First-principles data

Q: What does r²SCAN give for Mn2CoZn (space group P4_2/mnm, tetragonal)?
A: The bulk modulus is 106 GPa.